We ran r²SCAN+rVV10 on ZrBaAs$_{2}$ (R3m) and found that its average Bader volume per Ba atom is 27.5 Å^3, its average Bader volume per Zr atom is 14.9 Å^3 and its average Bader volume per As atom is 32.3 Å^3.

We ran DFT (r2SCAN) on RhNiCoTi (Pmmm) and found that its average Bader volume per Ti atom is 8.9 Å^3, its average Bader volume per Co atom is 12.0 Å^3, its average Bader volume per Ni atom is 12.5 Å^3 and its average Bader volume per Rh atom is 16.6 Å^3.

When MoK$_{2}$Br$_{4}$Cl$_{2}$ (C2/m) is calculated with r²SCAN+U+rVV10, the average Bader volume per K atom is 22.0 Å^3, the average Bader volume per Mo atom is 13.1 Å^3, the average Bader volume per Br atom is 35.9 Å^3 and the average Bader volume per Cl atom is 30.0 Å^3.

We ran DFT (r2SCAN) on Pt$_{5}$Ni (Cmmm) and found that its average Bader volume per Ni atom is 9.8 Å^3 and its average Bader volume per Pt atom is 15.7 Å^3.

When Ga$_{2}$PtCa$_{5}$ (I4/mcm) is calculated with DFT (r2SCAN), the average Bader volume per Ca atom is 17.0 Å^3, the average Bader volume per Pt atom is 56.1 Å^3 and the average Bader volume per Ga atom is 38.4 Å^3.

When In$_{14}$Mg$_{20}$Ba$_{3}$ (Pm$\bar{3}$m) is calculated with DFT (r2SCAN), the average Bader volume per Ba atom is 29.6 Å^3, the average Bader volume per Mg atom is 9.7 Å^3 and the average Bader volume per In atom is 46.3 Å^3.

When In$_{4}$RuLa (Cmcm) is calculated with DFT (r2SCAN), the average Bader volume per La atom is 24.1 Å^3, the average Bader volume per Ru atom is 22.0 Å^3 and the average Bader volume per In atom is 24.3 Å^3.

We ran r²SCAN+rVV10 on C$_{8}$H$_{32}$Mg$_{2}$N$_{2}$O$_{24}$ (P$\bar{1}$) and found that its average Bader volume per N atom is 13.8 Å^3, its average Bader volume per H atom is 1.9 Å^3, its average Bader volume per Mg atom is 4.6 Å^3, its average Bader volume per C atom is 6.4 Å^3 and its average Bader volume per O atom is 17.9 Å^3.

When Zr$_{4}$ScSe$_{8}$ (R$\bar{3}$m) is calculated with DFT (r2SCAN), the average Bader volume per Sc atom is 11.0 Å^3, the average Bader volume per Zr atom is 13.9 Å^3 and the average Bader volume per Se atom is 31.0 Å^3.

When Tl$_{2}$K$_{3}$S$_{4}$ (C2/c) is calculated with r²SCAN+rVV10, the average Bader volume per K atom is 22.5 Å^3, the average Bader volume per Tl atom is 26.7 Å^3 and the average Bader volume per S atom is 37.8 Å^3.

We ran r²SCAN+U+rVV10 on NiCs$_{2}$Cl$_{6}$ (Fm$\bar{3}$m) and found that its average Bader volume per Cs atom is 34.2 Å^3, its average Bader volume per Ni atom is 8.4 Å^3 and its average Bader volume per Cl atom is 28.9 Å^3.

We ran DFT (r2SCAN) on Sn$_{12}$Co$_{4}$Y (Im$\bar{3}$) and found that its average Bader volume per Y atom is 18.3 Å^3, its average Bader volume per Co atom is 15.2 Å^3 and its average Bader volume per Sn atom is 25.5 Å^3.